Computed values

crystal	space group	case	functional	remark	result
ZB gallium arsenide	-	N$_{\mathrm{As}}$-Si$_{\mathrm{Ga}}$, charge -1, atom: N with 1 Si at 1.72 Å and 2 Ga at 1.96 to 1.97 Å, part of the defect	r²SCAN	-	ground-state Bader charge of N -1.73 e
clean Ir(111)	-	N atom (in C2H6N; bonded to 2 C, and to Ir of the surface) of reacted ZrCp(NMe2)3 (split into C9H17N2Zr (on Ir) and C2H6N (on Ir)), areal coverage of 0.98 per square nanometer	r²SCAN on r²SCAN+rVV10 geometries	other products may be lower	ground-state Bader charge of N -1.09 e; atoms-in-molecules (AIM) charge on N with the core vacancy present and its charge counted -1.13 e; adsorbate Bader electron gain in the core-hole state (overstates charge transfer) 0.78
bare GaN(10-10)	-	surface N atom (bonded to 3 Ga, and to C of the adsorbate; level with the adsorbate-free surface's top heavy atom) beside intact adsorbed acetic acid, coverage 1.01 per nm²	r²SCAN on r²SCAN+rVV10 geometries	at best metastable, as a reacted form is lower	ground-state Bader charge of N -1.43 e; atoms-in-molecules (AIM) charge on N with the core vacancy present and its charge counted -1.25 e
clean Ge(100)-p(2×2) with buckled dimers	-	N atom (bonded to 2 C and Si, and to Ge of the surface) of intact adsorbed SiMe3(NMe2), areal coverage of 0.78 per square nanometer	r²SCAN on r²SCAN+rVV10 geometries	-	ground-state Bader charge of N -1.44 e; atoms-in-molecules (AIM) charge on N with the core vacancy present and its charge counted -1.29 e; adsorbate Bader electron gain in the core-hole state (overstates charge transfer) 0.28
TiN(001)/m-HfO$_2$(010)/TiN(001) stack	-	added N atom (bonded to 4 Hf at 2.09 to 2.33 Å; 4.3 Å into the monoclinic HfO2(010) from the electrode's outer plane) at N on O's site (4.3 Å into the monoclinic HfO2(010) from the electrode's outer plane) in a stack	r²SCAN	one small model of the interface; the stack has a lower, rebuilt form; includes a wider rearrangement of the stack	ground-state Bader charge of N -1.78 e; occupancy gain of the atom carrying the core hole (states within about ±1 eV of E$_F$) 0.00
clean Mo(110)	-	N atom (bonded to 2 H and C, and to Mo of the surface) of intact adsorbed aniline, areal coverage of 0.89 per square nanometer	r²SCAN on r²SCAN+rVV10 geometries	-	ground-state Bader charge of N -1.26 e; atoms-in-molecules (AIM) charge on N with the core vacancy present and its charge counted -1.29 e; adsorbate Bader electron gain in the core-hole state (overstates charge transfer) 0.66
Ru(0001) slab with an ordered (2×2) overlayer of O adatoms in threefold hcp positions (¼ monolayer)	-	N atom (bonded to H, C and N; donating an H bond to O) of intact adsorbed 1,2,4-triazole, areal coverage of 0.99 per square nanometer	r²SCAN on r²SCAN+rVV10 geometries	-	ground-state Bader charge of N -0.92 e; atoms-in-molecules (AIM) charge on N with the core vacancy present and its charge counted -0.97 e; adsorbate Bader electron gain in the core-hole state (overstates charge transfer) 0.59
fully H-covered Si(111) (one terminal H per top Si)	-	N atom (in N2, which has no bond to the surface; bonded to N; one of 2 alike) of reacted N2O (split into N2 (with no bond to the surface) and O (on Si)), areal coverage of 0.87 per square nanometer	r²SCAN on r²SCAN+rVV10 geometries	other products may be lower	ground-state Bader charge of N -0.12 e
amorphous HfO2 with 6.7 OH per nm²	-	N atom (bonded to 2 C and Si, and to Hf of the surface) of intact adsorbed trimethyl(pyrrolidino)silane, coverage 0.84 per nm²	r²SCAN on r²SCAN+rVV10 geometries	one small patch, and a learned potential made the glass	ground-state Bader charge of N -1.47 e; atoms-in-molecules (AIM) charge on N with the core vacancy present and its charge counted -1.30 e; adsorbate Bader electron gain in the core-hole state (overstates charge transfer) 0.13
added nitrogen atom in amorphous W$_2$N	-	in one cell, at the highest saddle of the easiest endless path, with nearby atoms W 1.96, W 2.00, W 2.25, W 2.30, W 2.33 Å away	r²SCAN	a learned potential made the glass	Bader atomic charge q(N) -1.54 e; approximate volume change per added N atom 6.3 Å³; max. displacement u$_{max}$ of the host atoms (reached by W) 0.42 Å
β-Si$_3$N$_4$(0001) surface with 6.0 NH$_2$ and 6.0 NH groups per nm²	-	N atom (in F4H3MoN2; bonded to 2 H and N; donating an H bond to F) of the adsorbed product of the step N-MoF5* + N2H4 → N-MoF4(NHNH2)* + HF (earlier: MoF6 binds at N-H and loses F as HF), areal coverage of 0.67 per square nanometer	r²SCAN on r²SCAN+rVV10 geometries	the product may have lower forms	ground-state Bader charge of N -0.74 e; atoms-in-molecules (AIM) charge on N with the core vacancy present and its charge counted -0.93 e; adsorbate Bader electron gain in the core-hole state (overstates charge transfer) 0.27
wurtzite aluminum nitride	P6$_3$mc	S$_{\mathrm{N}}$-N$_{\mathrm{i}}$, net charge 0 e	r²SCAN	-	Bader effective charge of an individual N atom at a distance of 1.7 Å from the defect center -1.96 e; avg. Bader charge (2 Al sites, 2.1 Å from defect center) 2.38 e; Bader effective charge of an individual N atom at a distance of 2.6 Å from the defect center -2.35 e; avg. Bader charge (2 Al sites, 2.6 Å from defect center) 2.40 e; avg. Bader charge (2 N sites, 2.9 Å from defect center) -2.39 e; avg. Bader charge (2 N sites, 3.0 Å from defect center) -2.39 e